Computed values

r²SCAN+rVV10 predicts that a surface Ti atom (bonded to 5 O, and to N of the adsorbate; 0.7 Å below the adsorbate-free surface's top heavy atom) beside intact adsorbed HNMe2 on bare anatase TiO2(101) (coverage 0.86 per nm²) has a smallest bond length d(Ti–O) of 1.84 Å, a longest Ti-O bond distance of 2.04 Å and a d(Ti–N_ads) of 2.29 Å.

r²SCAN+rVV10 predicts that a Ti atom (bonded to 4 O, and to Ir of the surface) of intact adsorbed Ti(OMe)4 on bare Ir(111) (coverage 0.98 per nm²) has a smallest bond length d(Ti–O) of 1.80 Å, a longest Ti-O bond distance of 2.03 Å, an adsorbate–substrate bond distance d(Ti–Ir) of 2.43 Å and a height h above the top non-H atom of the adsorbate-free slab of 2.2 Å.

r²SCAN+rVV10 predicts that a Ti atom (bonded to 4 O, and to Si of the surface) of intact adsorbed Ti(OiPr)4 on pristine NiSi(010) in the Pnma setting with b as the smallest lattice parameter (coverage 0.44 per nm²) (remark: the thin slab distorts; the surface is metastable, as it has a lower form; partly dissociated, with a bond stretched by over 18%) has a smallest bond length d(Ti–O) of 1.76 Å, a longest Ti-O bond distance of 2.19 Å, an adsorbate–substrate bond distance d(Ti–Si) of 2.63 Å and a height h above the top non-H atom of the adsorbate-free slab of 1.9 Å.